We ran PET-OMat-S (machine-learned potential) on Cd<sub>2</sub>HgBeS<sub>4</sub> in R3m and found that its elastic tensor component C<sub>44</sub> is 17.98 GPa, its Voigt-Reuss-Hill Poisson ratio ν<sub>VRH</sub> is 0.382, its longitudinal wave velocity of the polycrystalline aggregate is 3.883 km s⁻¹, its transverse acoustic velocity v<sub>T</sub> in polycrystalline form is 1.696 km s⁻¹ and its θ<sub>D</sub> from the mean sound velocity is 199.6 K.
We ran PET-MAD-S 1.6 (machine-learned potential) on V2Ga in I4/mmm and found that its elastic tensor component C<sub>44</sub> is 84.43 GPa, its Voigt-Reuss-Hill Poisson ratio ν<sub>VRH</sub> is 0.335, its longitudinal wave velocity of the polycrystalline aggregate is 5.703 km s⁻¹, its transverse acoustic velocity v<sub>T</sub> in polycrystalline form is 2.840 km s⁻¹ and its θ<sub>D</sub> from the mean sound velocity is 396.0 K.
We ran MACE-MPA-0 (machine-learned potential) on RbScMgBr<sub>6</sub> in P312 and found that its elastic tensor component C<sub>44</sub> is 3.24 GPa, its Voigt-Reuss-Hill Poisson ratio ν<sub>VRH</sub> is 0.297, its longitudinal wave velocity of the polycrystalline aggregate is 2.378 km s⁻¹, its transverse acoustic velocity v<sub>T</sub> in polycrystalline form is 1.277 km s⁻¹ and its θ<sub>D</sub> from the mean sound velocity is 126.9 K.
When CsRb<sub>2</sub>As in Fm-3m is calculated with GGA-PBEsol, the elastic tensor component C<sub>44</sub> is 10.99 GPa, the Voigt-Reuss-Hill Poisson ratio ν<sub>VRH</sub> is 0.282, the longitudinal wave velocity of the polycrystalline aggregate is 2.380 km s⁻¹, the transverse acoustic velocity v<sub>T</sub> in polycrystalline form is 1.312 km s⁻¹ and the θ<sub>D</sub> from the mean sound velocity is 129.9 K.
We ran MACE-MPA-0 (machine-learned potential) on BaBe<sub>2</sub>P<sub>2</sub> in I4/mmm and found that its elastic tensor component C<sub>44</sub> is 31.98 GPa, its Voigt-Reuss-Hill Poisson ratio ν<sub>VRH</sub> is 0.269, its longitudinal wave velocity of the polycrystalline aggregate is 5.508 km s⁻¹, its transverse acoustic velocity v<sub>T</sub> in polycrystalline form is 3.094 km s⁻¹ and its θ<sub>D</sub> from the mean sound velocity is 387.4 K.
When SrAu<sub>4</sub>ZnIn in I-4m2 is calculated with SevenNet-l3i5 (machine-learned potential), the elastic tensor component C<sub>44</sub> is 9.88 GPa, the Voigt-Reuss-Hill Poisson ratio ν<sub>VRH</sub> is 0.428, the longitudinal wave velocity of the polycrystalline aggregate is 2.822 km s⁻¹, the transverse acoustic velocity v<sub>T</sub> in polycrystalline form is 1.003 km s⁻¹ and the θ<sub>D</sub> from the mean sound velocity is 122.9 K.
We ran PET-OMat-S (machine-learned potential) on ZrTaNb<sub>2</sub>N<sub>4</sub> in P4mm and found that its elastic tensor component C<sub>44</sub> is 50.96 GPa, its Voigt-Reuss-Hill Poisson ratio ν<sub>VRH</sub> is 0.336, its longitudinal wave velocity of the polycrystalline aggregate is 6.651 km s⁻¹, its transverse acoustic velocity v<sub>T</sub> in polycrystalline form is 3.307 km s⁻¹ and its θ<sub>D</sub> from the mean sound velocity is 493.2 K.
We ran PET-MAD-S 1.6 (machine-learned potential) on TaTiPd2 in P4mm and found that its elastic tensor component C<sub>44</sub> is 93.78 GPa, its Voigt-Reuss-Hill Poisson ratio ν<sub>VRH</sub> is 0.342, its longitudinal wave velocity of the polycrystalline aggregate is 4.525 km s⁻¹, its transverse acoustic velocity v<sub>T</sub> in polycrystalline form is 2.220 km s⁻¹ and its θ<sub>D</sub> from the mean sound velocity is 294.7 K.
When Na<sub>4</sub>SrAs<sub>2</sub> in R-3m is calculated with MACE-MPA-0 (machine-learned potential), the elastic tensor component C<sub>44</sub> is 15.44 GPa, the Voigt-Reuss-Hill Poisson ratio ν<sub>VRH</sub> is 0.266, the longitudinal wave velocity of the polycrystalline aggregate is 4.187 km s⁻¹, the transverse acoustic velocity v<sub>T</sub> in polycrystalline form is 2.365 km s⁻¹ and the θ<sub>D</sub> from the mean sound velocity is 265.5 K.
When In3BSb4 in I-42m is calculated with MACE-MPA-0 (machine-learned potential), the elastic tensor component C<sub>44</sub> is 25.49 GPa, the Voigt-Reuss-Hill Poisson ratio ν<sub>VRH</sub> is 0.335, the estimated Vickers hardness (empirical correlation) is 2.708 GPa, the longitudinal wave velocity of the polycrystalline aggregate is 3.572 km s⁻¹, the transverse acoustic velocity v<sub>T</sub> in polycrystalline form is 1.781 km s⁻¹ and the θ<sub>D</sub> from the mean sound velocity is 189.6 K.
We ran PET-OMat-S (machine-learned potential) on Lu2ZrRh in P4/mmm and found that its elastic tensor component C<sub>44</sub> is 43.69 GPa, its Voigt-Reuss-Hill Poisson ratio ν<sub>VRH</sub> is 0.314, its longitudinal wave velocity of the polycrystalline aggregate is 3.588 km s⁻¹, its transverse acoustic velocity v<sub>T</sub> in polycrystalline form is 1.868 km s⁻¹ and its θ<sub>D</sub> from the mean sound velocity is 220.4 K.
We ran PET-MAD-S 1.6 (machine-learned potential) on KLaTe<sub>2</sub> in R-3m and found that its elastic tensor component C<sub>44</sub> is 17.21 GPa, its Voigt-Reuss-Hill Poisson ratio ν<sub>VRH</sub> is 0.237, its longitudinal wave velocity of the polycrystalline aggregate is 3.151 km s⁻¹, its transverse acoustic velocity v<sub>T</sub> in polycrystalline form is 1.850 km s⁻¹ and its θ<sub>D</sub> from the mean sound velocity is 180.0 K.
When Mg2ZrZn6 in P6/mmm is calculated with SevenNet-l3i5 (machine-learned potential), the elastic tensor component C<sub>44</sub> is 15.01 GPa, the Voigt-Reuss-Hill Poisson ratio ν<sub>VRH</sub> is 0.370, the longitudinal wave velocity of the polycrystalline aggregate is 4.021 km s⁻¹, the transverse acoustic velocity v<sub>T</sub> in polycrystalline form is 1.824 km s⁻¹ and the θ<sub>D</sub> from the mean sound velocity is 237.6 K.
When LuAlB<sub>2</sub>O<sub>6</sub> in R-3 is calculated with MACE-MPA-0 (machine-learned potential), the elastic tensor component C<sub>44</sub> is 74.74 GPa, the Voigt-Reuss-Hill Poisson ratio ν<sub>VRH</sub> is 0.277, the longitudinal wave velocity of the polycrystalline aggregate is 7.357 km s⁻¹, the transverse acoustic velocity v<sub>T</sub> in polycrystalline form is 4.087 km s⁻¹ and the θ<sub>D</sub> from the mean sound velocity is 639.2 K.
We ran PET-OMat-S (machine-learned potential) on ZrNbSi<sub>2</sub>As<sub>2</sub> in P4mm and found that its elastic tensor component C<sub>44</sub> is 69.08 GPa, its Voigt-Reuss-Hill Poisson ratio ν<sub>VRH</sub> is 0.238, its longitudinal wave velocity of the polycrystalline aggregate is 6.192 km s⁻¹, its transverse acoustic velocity v<sub>T</sub> in polycrystalline form is 3.629 km s⁻¹ and its θ<sub>D</sub> from the mean sound velocity is 463.0 K.
We ran PET-OMat-S (machine-learned potential) on Y<sub>3</sub>IrPd<sub>2</sub>Al<sub>3</sub> in P-62m and found that its elastic tensor component C<sub>44</sub> is 41.84 GPa, its Voigt-Reuss-Hill Poisson ratio ν<sub>VRH</sub> is 0.371, its longitudinal wave velocity of the polycrystalline aggregate is 4.371 km s⁻¹, its transverse acoustic velocity v<sub>T</sub> in polycrystalline form is 1.978 km s⁻¹ and its θ<sub>D</sub> from the mean sound velocity is 245.0 K.